First-principles data

TASK run on YAgSe2 (P-421m), (001) surface, 8.6 Å film finished: calculated bandgap = 3.0 eV